Computed values

With DFT-LDA, we obtain for Sc5InN6 in C2/m (remark: doubtful: it includes the strain energy of another functional's geometry) a ΔEf of -1.99 eV atom⁻¹.